DFT results

PBEsol predicts that FeB-type TiSi in Pnma has a cell volume per atom of 15 Å^3/atom.